Simulation summary

- monoclinic ordered Rb₂Sn₁.₅Ge₀.₅SbBi (No. 8): optB88-vdW (remark: doubtful: it includes the strain energy of another functional's geometry) formation energy from the elements -0.38 eV per atom
- orthorhombic ordered HfSn₀.₅Ge₀.₅O₄ (No. 35): WC electron effective mass m* 0.41 m_0
- tetragonal Ni₂AuCd (No. 123), uniaxial strain ε = -1% along [100]: HSEsol+SOC calculated band-gap energy 0.00 eV
- tetragonal Pd₄CuGaP (No. 123): r2SCAN-L DOS within ~0.2 eV of E_F 0.465 states/eV per atom
- monoclinic ordered Ba₂ZnAs₀.₅P₁.₅ (No. 8): PET-MAD-S 1.6+D3(BJ) (machine-learned potential) atomic volume 28.2 Å3/atom
- tetragonal Sn₄S₅ (No. 87): vdW-DF3-opt2 atomic volume 24.5 Å3/atom
- tetragonal VPd (No. 123): PET-OMat-S (machine-learned potential) (remark: without LO-TO splitting) highest phonon wavenumber at q = 0 (without LO–TO splitting) 230 cm^-1
- tetragonal ordered AlP₀.₇₅As₀.₂₅ (No. 115), uniaxial strain ε = +1.6% along [100]: PET-OMat-S (machine-learned potential) directionally averaged lattice thermal conductivity κ_L at 300 K 42.96 W m-1 K-1, basal-plane (⊥ c) lattice thermal conductivity at T = 300 K 49.62 W m-1 K-1, lattice thermal conductivity parallel to c (300 K) 29.66 W m-1 K-1, isotopically pure lattice thermal conductivity κ_pure at 300 K, averaged over x, y and z 42.96 W m-1 K-1